Simulation summary

compound	space group	case	functional	remark	result	experimental value
AcFeSiH	P4/nmm, tetragonal	-	DFT (r2SCAN)	-	magnetic moment 0.00 μB/atom	-
beryllium silicon nitride	P4̄m2, tetragonal	-	hybrid DFT (HSE06)	-	B (HSE06) 251 GPa; shear modulus calculated with the HSE06 hybrid functional 193 GPa; HSE06 Young's modulus 462 GPa	-
Sc2Zr4O8Se2S	P-3m1	-	r2SCAN+rVV10	-	magnetic moment 0.00 μB/atom	-
indium(III) selenide	Cc, monoclinic	-	r2SCANh	-	ΔHf -0.72 eV/atom	In2Se3 (hexagonal): formation enthalpy -343 kJ/mol, or -0.711 eV/atom
Mg₂WH₈	I4̄2m, tetragonal	-	r2SCANh	-	average H₂ desorption energy for complete release 0.55 eV per molecule; total releasable H₂ content by weight 3.35 %	-
Ru₇Si₈	P1, triclinic	-	the RPA on the volume (on r2SCAN's orbitals)	-	equilibrium volume V0 within the random phase approximation (RPA) 13.51 Å³/atom	-
PbHf₃O₈	P4̄2m, tetragonal	(001) slab	DFT (r2SCAN)	-	surface energy per unit area 1.17 J/m²	-
InW₃O₉	P3̄m1, trigonal	-	DFT (r2SCAN)	-	mean atomic volume 13.2 Å³/atom	-
YBeVO₄	P2₁/m, monoclinic	-	hybrid DFT (HSE06)	-	calculated energy gap 3.04 eV	-
Ba₂BeP₂	Ibam, orthorhombic	-	diffusion Monte Carlo on cohesion (with LDA's fixed nodes)	-	DMC atomization energy per atom 3.79 eV/atom	-
ruthenium trioxide	R3̄c, rhombohedral	-	DFT (r2SCAN)	the magnetic order is undecided	largest local moment 0.58 μ_B; magnetization 0.00 T; abs(P(EF)) 0.00 %; E(lowest non-FM order) − E(FM) -1.3 meV per magnetic atom	-
tricopper silicide	I4/mmm, tetragonal	spin-unpolarized	DFT (r2SCAN)	-	mass density 7.83 g cm⁻³; crystal binding energy relative to isolated atoms 4.13 eV/atom; electronic DOS g(EF) 0.229 per eV per atom	-
NaCuSn₂F₁₀·2H₂O	P1, triclinic	(001) slab	DFT (r2SCAN)	may be polar	surface energy per unit area 0.27 J/m²	-
CdTi₂Se₄	C2/m, monoclinic	-	PBEsol+DMFT at 600 K with a fixed double counting, paramagnetic	-	DMFT gap in the paramagnetic phase 0.0 eV; m*/m_band (DMFT) 1.60; γ per formula unit (DMFT) 31.2 mJ/(mol K²); largest equal-time local moment along one axis in DMFT 1.59 μ_B; largest PM-state long-lived site magnetic moment along one axis calculated with DMFT 0.52 μ_B	-
Cu2ZnMn(AsO4)2	P-1	-	r2SCAN+U	-	largest local moment 4.17 μ_B; magnetization 0.00 T; E(lowest non-FM order) − E(FM) -2 meV per magnetic atom	-
Y3GaO6	Ibca	-	r2SCAN+U	-	mass density 5.21 g cm⁻³	-